Within PBEsol ΔSCF on r2SCAN+rVV10 geometries, an N atom (in C2H6N; bonded to 2 C, and to Ga of the surface) of reacted SiH(NMe2)3 (split into C4H13N2Si (on Ga and N) and C2H6N (on Ga)) on bare GaN(10-10) (coverage 1.01 per nm²) (remark: its lab check passed, but had no case like this; other products may be lower) is found to have an E_B(N 1s) (adsorbate-free surface E_vac = 0, calibrated to one experimental line) of 402.80 eV and a N 1s binding energy shift relative to the substrate peak of 0.72 eV.
Within r2SCAN, cubic Al3Sc in Pm-3m (L12 phase, under P = 4 GPa, tensile loading along [100], remaining stress components relaxed, stress and strain referred to the hydrostatically compressed state) (remark: past the first instability in r2SCAN) is found to have a strain perpendicular to both the pulling direction and [010] at 30% axial extension of -3.8 %, a strain perpendicular to both the pulling direction and [010] at 32.5% axial extension of -4.0 % and a strain perpendicular to both the pulling direction and [010] at 35% axial extension of -4.4 %.
An O atom (bonded to 1 In and 3 Zn; 3.30 Å from the defect) at interstitial H (charge -1; as a hydroxyl; nearest metals Zn at 2.2 Å, Zn at 2.2 Å, Zn at 2.6 Å, In at 2.7 Å and In at 2.9 Å) in amorphous indium zinc oxide with an atomic In:Zn ratio of 1:2 was studied in LAK on r2SCAN geometries (remark: such values missed their lab check; a learned potential made the glass; it may ionize in a larger cell; metals trap two of the electrons, and in HSE06 such forms are almost never as stable as charge +1), where its C_Q(¹⁷O) equals -1.38 MHz.
a shorted capacitor of polar (Pca21) Hf0.5Zr0.5O2 (001) on Ti-ended TiN(111) and under Mo(110) (8 cation planes thick, ordered alloy, rock-salt TiN and bcc Mo strained to fit the film, abrupt single-domain model, polarization counted from cubic fluorite, at the bottom electrode) was studied in r2SCAN+rVV10 (remark: this method missed its lab check; includes any change in the interface's bonding), where its ΔΦ_B for electrons (P away from electrode − P toward electrode) equals 0.64 eV and its λ_eff of the electrode/film interface equals 0.055 Å.
One He atom in non-crystalline MgSiO3 (lowest-energy site in one cell, centered 2.37 Å from the nearest atom of the pristine glass, shortest contact He–O 2.48 Å) was studied in rev-vdW-DF2 on r2SCAN+rVV10 geometries (remark: not checked against measurements; a learned potential made the glass), where its energy of solution from the gas phase (negative if energetically favourable) equals 0.13 eV.
Within r2SCAN+rVV10//rev-vdW-DF2, the reaction CH2CNH* → CH2CN* + H* on Al/Cu-terminated η2-CuAl(001) (axes b < c < a) (remark: not checked against measurements) is found to have a ΔE_r (each adsorbed species calculated separately) of 0.35 eV.
polar orthorhombic (Pca21) Hf0.5Zr0.5O2 with Al on 3.12% of the cation sites and P on 3.12% of the cation sites (stress-free, one quasi-random Hf15Zr15AlPO64 cell) was studied in r2SCAN+rVV10, where its effective coordination number of phosphorus equals 4.0, its mean bond length at P sites equals 1.555 Å, its effective coordination number of oxygen equals 3.1 and its mean bond length at O sites equals 2.083 Å.
A Zn atom (bonded to 4 O at 1.91 to 2.01 Å) (the higher in coupling of 2 such) in amorphous indium zinc oxide with an atomic In:Zn ratio of 1:5 (pristine structure from quench run 3) was studied in HSE06 on r2SCAN geometries (remark: such values missed their lab check; a learned potential made the glass), where its ⁶⁷Zn quadrupole coupling C_Q (eQV_zz/h) equals 19.1 MHz.
Within r2SCAN, wurtzite GaN with Zn on 12.5% of the cation sites and Sn on 12.5% of the cation sites (stress-free, one quasi-random Ga36Zn6Sn6N48 cell, uniform polarization reversal through the layered hexagonal structure) (remark: not checked against measurements) is found to have an energy barrier for polarization reversal of 405.2 meV per formula unit, an E_reversed − E_initial (dopants fixed in place) of -2.3 meV per formula unit and a P_s = ΔP/2 along the c axis of 128.7 μC cm⁻².
a near-interface Si dangling bond with three Si back-bonds at HfSiO4/Si(001) (0.6 Å into the Si from interface 1, the upper (001) face of Si against HfSiO4, total charge +1, reaction: Si-H + H in a bond of the channel → bare Si + H2) was studied in HSE06 (remark: one path at one site in one model; the H2 is bound to the site; this method missed its lab check), where its reverse activation energy equals 0.50 eV.
Within rev-vdW-DF2, an ordered monolayer of the thiol C12H10S (R-SH → RS* + ½ H2, R = biphenyl-4-yl) on unmodified nickel (111) (molecules packed at 3.85 per nm², 2 to a cell) is found to have a mean number of surface anchoring bonds of 3 per molecule and an average S–Ni bond length (molecule–surface) of 2.22 Å.
Within r2SCAN, Zn2SnO4 (P4122) with 12.5% of the Sn sites occupied by Ti (1.5×10²¹ cm⁻³) (periodic array of neutral dopants, at the undoped r2SCAN lattice, site symmetry 2) (remark: not checked against measurements) is found to have an avg. NN bond length at the Ti atom of 2.002 Å, a shortest bond length around Ti of 1.876 Å, a maximum Ti–ligand bond length of 2.132 Å, a shift of Ti away from its nominal lattice site of 0.10 Å and an average distance from the original host atom to its nearest neighbors before substitution of 2.076 Å.